Calculated properties

formula, space group, functional, mixing enthalpy with respect to Cmc21 GaAlSe3 and Cmc21 GaAlTe3 [meV atom⁻¹]
GaAlTe2Se, #36, DFT (LDA), 8.061